DFT results

Ga₆Co₅ (Immm), (001)-oriented surface, 6.0 Å thick film; r2SCAN; work function φ 4.76 eV
dihafnium nitride (Pnnm), (001)-oriented surface, 9.6 Å thick film; HISS+SOC; work function φ 3.17 eV
MgAu8Al2 (C2/m), (100) surface, 13.8 Å film; WC; work function φ 4.63 eV
PdCoTi₂ (P4/mmm), (110)-oriented surface, 9.9 Å thick film; r2SCAN (remark: doubtful); work function φ 4.01 eV
MgSrGe (Pnma), (100)-oriented surface, 15.5 Å thick film; optPBE-vdW; work function φ 4.24 eV
GeSbTe3, As substituting for Ge in a sheet, 25% As; HLE17; work function φ 6.15 eV
Al₈Rh₂Fe, (001) surface slab, film thickness ~11 Å, plane indexed on the ordered lattice, Ga replacing the outermost Al atoms; r2SCAN (remark: doubtful); work function φ 4.55 eV
SnAsSe3 (P63mc), sheet, 1 layer; HSE06+D3(BJ); work function φ 5.19 eV
Al₈CuRh₂ (C2/m), (010)-oriented surface, 20.4 Å thick film; AM05; work function φ 4.20 eV
Ti6Ta2Mo (P-3), (11-20) surface, 3.9 Å film; HSE06; work function φ 4.03 eV
RhTaZr₂ (P4/mmm), (110)-oriented surface, 4.6 Å thick film; r²SCAN+rVV10; work function φ 3.91 eV
InNi₂La (P6₃/mmc), (112̄0)-oriented surface, 11.0 Å thick film; PBEsol; work function φ 3.59 eV